Task: estimate the r²SCAN result for NdPt in Cmcm.
Answer: Nd-5d N(E_F) per eV per Nd atom 0.80 and Pt-5d N(E_F) per eV per Pt atom 0.13

Q: What does r²SCAN give for InZrHf in I4mm?
A: The Hf-5d N(E_F) per eV per Hf atom is 0.51, the Zr-4d N(E_F) per eV per Zr atom is 0.55, the In-5s N(E_F) per eV per In atom is 0.006 and the In-5p N(E_F) per eV per In atom is 0.21.

Q: What does r²SCAN give for Ag5Se2F2 in C2/m?
A: The Ag-4d N(E_F) per eV per Ag atom is 0.21, the Se-4p N(E_F) per eV per Se atom is 0.87 and the F-2p N(E_F) per eV per F atom is 0.060.

Task: estimate the r²SCAN result for HfNiCuAl in P-3m1.
Answer: Hf-5d N(E_F) per eV per Hf atom 0.78, Ni-3d N(E_F) per eV per Ni atom 0.34, Cu-3d N(E_F) per eV per Cu atom 0.12 and Al-3p N(E_F) per eV per Al atom 0.33

Task: estimate the r²SCAN result for Ga2Fe3La5 in I2_13.
Answer: La-5d N(E_F) per eV per La atom 0.61, La-4f N(E_F) per eV per La atom 0.084, Fe-3d N(E_F) per eV per Fe atom 0.80, Ga-4s N(E_F) per eV per Ga atom 0.019 and Ga-4p N(E_F) per eV per Ga atom 0.40

Task: estimate the r²SCAN result for ZrHf2N in Cmmm.
Answer: Hf-5d N(E_F) per eV per Hf atom 0.40, Zr-4d N(E_F) per eV per Zr atom 0.52 and N-2p N(E_F) per eV per N atom 0.062

Task: estimate the r²SCAN result for In3AgY8 in P6_3mc.
Answer: Y-4d N(E_F) per eV per Y atom 0.95, Ag-4d N(E_F) per eV per Ag atom 0.12, In-5s N(E_F) per eV per In atom 0.016 and In-5p N(E_F) per eV per In atom 0.24

Q: What does r²SCAN give for V2RhSe4 in C2/m?
A: The Rh-4d N(E_F) per eV per Rh atom is 0.61, the V-3d N(E_F) per eV per V atom is 0.85 and the Se-4p N(E_F) per eV per Se atom is 0.16.

Task: estimate the r²SCAN result for Ru2Y5 in C2/c.
Answer: Y-4d N(E_F) per eV per Y atom 0.77 and Ru-4d N(E_F) per eV per Ru atom 0.30

Q: What does r²SCAN give for SnAu2Cu2 in P4/mbm?
A: The Cu-3d N(E_F) per eV per Cu atom is 0.072, the Au-5d N(E_F) per eV per Au atom is 0.064, the Sn-5s N(E_F) per eV per Sn atom is 0.077 and the Sn-5p N(E_F) per eV per Sn atom is 0.40.

Task: estimate the r2SCAN+rVV10 result for Bi3SnLa8Te4 in R-3m.
Answer: La-5d N(E_F) per eV per La atom 0.62, La-4f N(E_F) per eV per La atom 0.11, Sn-5s N(E_F) per eV per Sn atom 0.002, Sn-5p N(E_F) per eV per Sn atom 0.14, Bi-6s N(E_F) per eV per Bi atom 0.002 and Bi-6p N(E_F) per eV per Bi atom 0.091

Task: estimate the r²SCAN result for PdRuLa3 in P-1.
Answer: La-5d N(E_F) per eV per La atom 0.86, La-4f N(E_F) per eV per La atom 0.074, Ru-4d N(E_F) per eV per Ru atom 0.30 and Pd-4d N(E_F) per eV per Pd atom 0.11

Task: estimate the r²SCAN result for Nb6PdPt in I4/mmm.
Answer: Nb-4d N(E_F) per eV per Nb atom 1.04, Pd-4d N(E_F) per eV per Pd atom 0.53 and Pt-5d N(E_F) per eV per Pt atom 0.41

Task: estimate the r²SCAN result for In3Rh2NiSc3 in P-62m.
Answer: Sc-3d N(E_F) per eV per Sc atom 0.71, Ni-3d N(E_F) per eV per Ni atom 0.56, Rh-4d N(E_F) per eV per Rh atom 0.37, In-5s N(E_F) per eV per In atom 0.035 and In-5p N(E_F) per eV per In atom 0.60

Task: estimate the r²SCAN result for GaV12As3 in Pmmm.
Answer: V-3d N(E_F) per eV per V atom 1.21, Ga-4s N(E_F) per eV per Ga atom 0.014, Ga-4p N(E_F) per eV per Ga atom 0.23, As-4s N(E_F) per eV per As atom 0.008 and As-4p N(E_F) per eV per As atom 0.066

Task: estimate the r²SCAN result for Li2RhH4 in I4/mmm.
Answer: Rh-4d N(E_F) per eV per Rh atom 0.22 and H-1s N(E_F) per eV per H atom 0.029

Task: estimate the r²SCAN result for Au3Cu6Pt in P2_1/m.
Answer: Pt-5d N(E_F) per eV per Pt atom 0.38, Cu-3d N(E_F) per eV per Cu atom 0.11 and Au-5d N(E_F) per eV per Au atom 0.065

Task: estimate the r²SCAN result for ZrSc5N4 in C2/m.
Answer: Sc-3d N(E_F) per eV per Sc atom 0.46, Zr-4d N(E_F) per eV per Zr atom 0.47 and N-2p N(E_F) per eV per N atom 0.048

Q: What does r²SCAN give for SrLaNi2As2 in P-3m1?
A: The Sr-4d N(E_F) per eV per Sr atom is 0.10, the La-5d N(E_F) per eV per La atom is 0.20, the La-4f N(E_F) per eV per La atom is 0.044, the Ni-3d N(E_F) per eV per Ni atom is 0.43, the As-4s N(E_F) per eV per As atom is 0.010 and the As-4p N(E_F) per eV per As atom is 0.22.

Q: What does r²SCAN give for Ti2RuPd in P4/mmm?
A: The Ti-3d N(E_F) per eV per Ti atom is 1.30, the Ru-4d N(E_F) per eV per Ru atom is 0.38 and the Pd-4d N(E_F) per eV per Pd atom is 0.46.

Task: estimate the r²SCAN result for PtVGe in P2_1/m.
Answer: V-3d N(E_F) per eV per V atom 0.65, Pt-5d N(E_F) per eV per Pt atom 0.23, Ge-4s N(E_F) per eV per Ge atom 0.022 and Ge-4p N(E_F) per eV per Ge atom 0.16

Task: estimate the r²SCAN result for Sn4Ni8CaSr in I422.
Answer: Sr-4d N(E_F) per eV per Sr atom 0.39, Ca-3d N(E_F) per eV per Ca atom 0.30, Ni-3d N(E_F) per eV per Ni atom 0.67, Sn-5s N(E_F) per eV per Sn atom 0.051 and Sn-5p N(E_F) per eV per Sn atom 0.42

Task: estimate the r²SCAN result for CoNiCuSe4 in Imma.
Answer: Cu-3d N(E_F) per eV per Cu atom 0.23, Ni-3d N(E_F) per eV per Ni atom 0.39, Co-3d N(E_F) per eV per Co atom 0.23 and Se-4p N(E_F) per eV per Se atom 0.38

Task: estimate the r²SCAN result for Au4YGd3 in Pmm2.
Answer: Gd-5d N(E_F) per eV per Gd atom 0.89, Gd-4f N(E_F) per eV per Gd atom 0.060, Y-4d N(E_F) per eV per Y atom 0.90 and Au-5d N(E_F) per eV per Au atom 0.042

Task: estimate the r²SCAN result for ScRuCuAl in Pmmm.
Answer: Sc-3d N(E_F) per eV per Sc atom 0.49, Ru-4d N(E_F) per eV per Ru atom 0.54, Cu-3d N(E_F) per eV per Cu atom 0.12 and Al-3p N(E_F) per eV per Al atom 0.29

Task: estimate the r²SCAN result for Al2ZnTi3 in P4/mmm.
Answer: Ti-3d N(E_F) per eV per Ti atom 0.77, Zn-3d N(E_F) per eV per Zn atom 0.012 and Al-3p N(E_F) per eV per Al atom 0.14

Task: estimate the r²SCAN result for Ti3HfSb2 in I4mm.
Answer: Hf-5d N(E_F) per eV per Hf atom 0.52, Ti-3d N(E_F) per eV per Ti atom 1.06, Sb-5s N(E_F) per eV per Sb atom 0.004 and Sb-5p N(E_F) per eV per Sb atom 0.061

Q: What does r²SCAN give for FePd2Cu5 in Pbam?
A: The Fe-3d N(E_F) per eV per Fe atom is 1.33, the Pd-4d N(E_F) per eV per Pd atom is 0.19 and the Cu-3d N(E_F) per eV per Cu atom is 0.12.

Task: estimate the r²SCAN result for La2Ni3RuP4 in P-4m2.
Answer: La-5d N(E_F) per eV per La atom 0.28, La-4f N(E_F) per eV per La atom 0.066, Ni-3d N(E_F) per eV per Ni atom 0.30, Ru-4d N(E_F) per eV per Ru atom 0.59 and P-3p N(E_F) per eV per P atom 0.18

Q: What does r²SCAN give for AlZn2Ti9 in P4/mmm?
A: The Ti-3d N(E_F) per eV per Ti atom is 1.14, the Zn-3d N(E_F) per eV per Zn atom is 0.020 and the Al-3p N(E_F) per eV per Al atom is 0.10.

Task: estimate the r²SCAN result for MnWNb2 in P4/mmm.
Answer: Nb-4d N(E_F) per eV per Nb atom 0.50, W-5d N(E_F) per eV per W atom 0.36 and Mn-3d N(E_F) per eV per Mn atom 0.67

Task: estimate the r²SCAN result for AlNi4Sr2Ge3 in P-4m2.
Answer: Sr-4d N(E_F) per eV per Sr atom 0.50, Ni-3d N(E_F) per eV per Ni atom 0.70, Al-3p N(E_F) per eV per Al atom 0.56, Ge-4s N(E_F) per eV per Ge atom 0.038 and Ge-4p N(E_F) per eV per Ge atom 0.53